{"compound": "4H-SiC", "system": "chlorine at the carbon position next to a vacant carbon site, 4H polytype, charge +3, on the C site with 4 Si at 1.89 Å and the C site with 4 Si at 1.88 to 1.90 Å, atom: Si with 2 C at 1.91 Å and 1 Si at 2.33 Å, 1.4 Å from the defect", "method": "PBEsol ΔSCF on r2SCAN geometries", "remark": "such values missed their lab check; the frozen core may make Si's shifts 10 to 20% too large", "Si 2p binding energy shift with respect to the corresponding site in the pristine bulk [eV]": 0.82, "Si 2p BE shift referenced to the mean over Si sites in the pristine host [eV]": 0.84}
{"compound": "Si(001)/SiO₂/HfO₂ structure with lanthanum incorporated in the gate dielectric", "system": "Si atom (bonded to 2 O at 1.63 to 1.65 Å and 2 Si at 2.36 to 2.38 Å; bonded to the added O; 0.4 Å into the Si from the Si/SiO2 interface at the channel's lower face) at a Si dangling bond (backed by two Si and one O) with added OH (charge 0; 0.7 Å into the amorphous SiO2 from the Si/SiO2 interface at the channel's lower face) in a stack", "method": "PBEsol ΔSCF on HSE06 geometries", "remark": "atoms' shifts narrowly missed their lab check; one small model of the interface; the frozen core made Si's shifts 12% too large in test molecules", "Si 2p core-level shift relative to the mean binding energy inside defect-free Si [eV]": 1.44, "initial-state term of the Si 2p XPS chemical shift, measured from the mean peak position within the Si layer of the defect-free model [eV]": 0.73, "final-state component of the Si 2p CLS (vs. defect-free Si interior average) [eV]": 0.71}
{"compound": "4H-SiC(11̄00) with an overlayer of SiO₂", "system": "Si atom (bonded to 3 C at 1.87 to 1.93 Å and 1 Si at 2.51 Å; 1.9 Å from the defect's centre; 5.4 Å into the 4H-SiC from the interface) at a C vacancy (charge -2; 5.6 Å into the 4H-SiC from the interface) in a stack", "method": "PBEsol ΔSCF on HSE06 geometries", "remark": "atoms' shifts narrowly missed their lab check; one small model of the interface; the frozen core made Si's shifts 12% too large in test molecules", "Si 2p core-level shift relative to the mean binding energy inside defect-free 4H-SiC [eV]": -1.71, "Si 2p core-level shift in the initial-state approximation, relative to the average for atoms inside the 4H-SiC in the absence of the defect [eV]": -1.39, "final-state shift ΔE_final(Si 2p) vs. the mean line inside defect-free 4H-SiC [eV]": -0.32}
{"compound": "HfO2/SiO2 on Si0.75Ge0.25(001) strained to Si", "system": "Si atom (bonded to 3 Si at 2.37 to 2.38 Å; 2.1 Å from the defect's centre; 7.4 Å into the Si0.75Ge0.25 from the Si0.75Ge0.25/SiO2 interface at the channel's lower face) at a Si vacancy (charge -2; 7.3 Å into the Si0.75Ge0.25 from the Si0.75Ge0.25/SiO2 interface at the channel's upper face) in a stack", "method": "HSE06 ΔSCF", "remark": "atoms' shifts narrowly missed their lab check; one small model of the interface; the alloy is an ordered stand-in; an unsure alignment; the frozen core made Si's shifts 12% too large in test molecules; not converged with the cell's size", "Si 2p XPS chemical shift relative to the average binding energy inside defect-free Si₀.₇₅Ge₀.₂₅ [eV]": -1.32}
{"compound": "Hf₀.₅Zr₀.₅O₂/SiO₂ gate stack on Si(001)", "system": "Si atom (bonded to 3 O at 1.65 to 1.66 Å and 1 Si at 2.49 Å; 1.4 Å from the defect's centre; 2.8 Å into the amorphous SiO2 from the Si/SiO2 interface at the channel's lower face) at an O vacancy (charge 0; 1.7 Å into the amorphous SiO2 from the SiO2/Hf0.5Zr0.5O2 interface nearest the channel's lower face) in a stack", "method": "PBEsol ΔSCF on HSE06 geometries", "remark": "atoms' shifts narrowly missed their lab check; one small model of the interface; a final state kept from drawing electrons into an empty level; the frozen core made Si's shifts 12% too large in test molecules; includes this model's interface dipole", "Si 2p core-level shift relative to the mean binding energy inside defect-free Si [eV]": 3.33, "initial-state term of the Si 2p XPS chemical shift, measured from the mean peak position within the Si layer of the defect-free model [eV]": 2.03, "final-state component of the Si 2p CLS (vs. defect-free Si interior average) [eV]": 1.30}
{"compound": "Si(001) with an overlayer of SiO₂", "system": "Si atom (bonded to 1 O at 1.63 Å, 1 F at 1.77 Å and 2 Si at 2.32 Å; bonded to the added F; 1.1 Å into the Si from the interface) at a regular Si-Si bond with added F (charge +1; 0.2 Å into the amorphous SiO2 from the interface) in a stack", "method": "PBEsol ΔSCF on HSE06 geometries", "remark": "atoms' shifts narrowly missed their lab check; one small model of the interface; the frozen core made Si's shifts 12% too large in test molecules", "Si 2p core-level shift relative to the mean binding energy inside defect-free Si [eV]": 2.56, "initial-state term of the Si 2p XPS chemical shift, measured from the mean peak position within the Si layer of the defect-free model [eV]": 2.12, "final-state component of the Si 2p CLS (vs. defect-free Si interior average) [eV]": 0.44}
{"compound": "Si(001) with an overlayer of Si₄O₅N₂", "system": "Si atom (bonded to 1 O at 1.64 Å and 3 Si at 2.36 to 2.48 Å; 2.5 Å from the defect's centre; 1.1 Å into the Si from the interface) at a regular Si-Si bond with added F (charge -1; 1.0 Å into the Si from the interface) in a stack", "method": "PBEsol ΔSCF on HSE06 geometries", "remark": "atoms' shifts narrowly missed their lab check; one small model of the interface; atoms move off their sites; a bond of the stack has broken; the frozen core made Si's shifts 12% too large in test molecules", "Si 2p core-level shift (CLS) referenced to the same atom in the defect-free cell [eV]": -0.46, "initial-state component of the Si 2p CLS vs. the same atom in the defect-free cell [eV]": -0.45, "final-state (screening) contribution to the Si 2p binding energy shift relative to the same atom in the defect-free structure [eV]": -0.01}
{"compound": "epi-Si₀.₅Ge₀.₅ on (001) Si with no strain relaxation", "system": "Si atom (bonded to 3 Si at 2.36 to 2.60 Å and 1 Ge at 2.41 Å; 2.1 Å from the defect's centre; 0.5 Å into the Si from the interface) at a Ge vacancy (charge -2; 0.7 Å into the Si0.5Ge0.5 from the interface) in a stack", "method": "HSE06 ΔSCF", "remark": "atoms' shifts narrowly missed their lab check; one small model of the interface; the frozen core made Si's shifts 12% too large in test molecules", "Si 2p core-level shift (CLS) referenced to the same atom in the defect-free cell [eV]": -0.78}